| Compound | System | Theory | Remark | Result |
|---|---|---|---|---|
| 2H-WS₂ (P63/mmc) substitutionally doped with phosphorus to 7.7×10²⁰ cm⁻³ (2.08% of the sulfur sites) | neutral dopants periodically arranged in the layered bulk, cell fixed to the undoped r2SCAN+rVV10 one, spin-orbit interaction omitted | LAK on r2SCAN+rVV10 geometries | the same calculation in HSE06 missed its lab check | conductivity effective mass of the undoped host with the same number of holes in the rigid-band model 0.776 m₀; unscreened free-carrier plasma energy from rigid emptying of the undoped host's valence bands to the same hole concentration 1.17 eV |
| gas-phase reaction Rh(MeCp)(chd) → Rh(chd) + MeCp | chd: 1,3-cyclohexadiene | RPBE//PBE0-D3(BJ) | not checked against measurements; a structure keeps a stray imaginary mode | ΔH_r(T = 298 K) 363.2 kJ/mol |
| gas-phase dissociative electron attachment e⁻ + LiMe → Li⁻ + CH3 | - | B2GP-PLYP-D3(BJ)//ωB97X-D3(BJ) | not checked against measurements | 0 K thermochemical threshold energy 1.49 eV |
| clean AlN(101̄0) surface with an adsorbed Bi_3 cluster | prior to any reaction with the substrate | rev-vdW-DF2 | the same calculation in r2SCAN+rVV10 missed its lab check | energy of the heaped or upright form less the flat-lying form 1.32 eV |